DFT-PBEsol run on a single W adatom on Cu(100) with Co in a quarter of its top layer (remark: not checked against measurements; a lower route may have been missed; a lower site may have been missed; the adatom is metastable, as it's lower once it enters or rearranges the surface; probably depends on the cell's size; functionals disagree on its spin; the added element's arrangement is assumed) finished: adatom–surface atom exchange barrier, E_ex = 0.506 eV